{"compound": "2H-WSe2 (P63/mmc) with V on 12.5% of the W sites (2.0×10²¹ cm⁻³)", "system": "bulk layered crystal, periodic array of neutral dopants, at the undoped r2SCAN+rVV10 lattice, no spin-orbit coupling", "method": "r2SCAN on r2SCAN+rVV10 geometries", "remark": "not checked against measurements; one dopant per cell can't show mixed charge states", "number of free holes per dopant": 1}
{"compound": "In-doped Si (Fd-3m, 3.9×10²⁰ cm⁻³, 0.781 at.% substitutional In)", "system": "neutral dopants arranged periodically, fixed undoped r2SCAN cell, without spin-orbit interaction", "method": "r²SCAN", "remark": "not checked against measurements", "number of free holes per dopant": 1}
{"compound": "Ca-substituted InAs (F-43m, In-site dopant fraction 6.25%, dopant concentration 1.1×10²¹ cm⁻³)", "system": "neutral dopants in a periodic supercell, lattice constants fixed at the undoped r2SCAN+rVV10 values, without SOC", "method": "TASK on r2SCAN geometries", "remark": "not checked against measurements", "number of free holes per dopant": 1}
{"compound": "ZnTe (F-43m) with As on 1.56% of the Te sites (2.8×10²⁰ cm⁻³)", "system": "periodic array of neutral dopants, at the undoped r2SCAN+rVV10 lattice, no spin-orbit coupling", "method": "r²SCAN", "remark": "not checked against measurements", "number of free holes per dopant": 1}
{"compound": "Zn-doped GaP (F-43m, 7.7×10²⁰ cm⁻³, 3.12% of Ga sites substituted)", "system": "neutral dopants arranged periodically, fixed undoped r2SCAN cell, without spin-orbit interaction", "method": "LAK on r2SCAN geometries", "remark": "not checked against measurements", "number of free holes per dopant": 1}
{"compound": "V-doped SiGe (F-43m, 7.3×10²⁰ cm⁻³, 3.12% of Ge sites substituted)", "system": "ordered alloy, periodic dopants in charge state q = 0, undoped lattice parameters from r2SCAN, w/o SOC", "method": "r²SCAN", "remark": "not checked against measurements", "number of free holes per dopant": 1}
{"compound": "B-doped 3C-SiC (F-43m, 7.6×10²⁰ cm⁻³, 1.56% of Si sites substituted)", "system": "neutral dopants arranged periodically, fixed undoped r2SCAN cell, without spin-orbit interaction", "method": "TASK on r2SCAN geometries", "remark": "not checked against measurements", "number of free holes per dopant": 1}
{"compound": "Be_B-doped cubic BN (F-43m) at 1.56% B-site occupancy (1.3×10^21 cm^-3)", "system": "neutral dopants arranged periodically, fixed undoped r2SCAN cell, without spin-orbit interaction", "method": "r²SCAN", "remark": "not checked against measurements", "number of free holes per dopant": 1}
{"compound": "2H-MoTe2 (P63/mmc) with Ta on 2% of the Mo sites (2.6×10²⁰ cm⁻³)", "system": "bulk layered crystal, periodic array of neutral dopants, at the undoped r2SCAN+rVV10 lattice, no spin-orbit coupling", "method": "LAK on r2SCAN+rVV10 geometries", "remark": "not checked against measurements", "number of free holes per dopant": 1}
{"compound": "GaAlAs2 (P-4m2) with Si on 6.25% of the As sites (1.4×10²¹ cm⁻³)", "system": "ordered alloy, periodic array of neutral dopants, at the undoped r2SCAN lattice, no spin-orbit coupling", "method": "HSE06 on r2SCAN geometries", "remark": "not checked against measurements", "number of free holes per dopant": 1, "calculated band gap of the undoped host [eV]": 1.824}
{"compound": "Zn-substituted Ge (Fd-3m, dopant site fraction 3.12%, dopant density 1.4×10²¹ cm⁻³)", "system": "periodic dopants in the neutral charge state, undoped r2SCAN lattice vectors, spin-orbit effects omitted, bottom of the conduction band taken at L", "method": "r²SCAN", "remark": "not checked against measurements", "number of free holes per dopant": 2}
{"compound": "C-doped GaP (F-43m, 7.7×10²⁰ cm⁻³, 3.12% of P sites substituted)", "system": "neutral dopants arranged periodically, fixed undoped r2SCAN cell, without spin-orbit interaction", "method": "TASK on r2SCAN geometries", "remark": "not checked against measurements", "number of free holes per dopant": 1}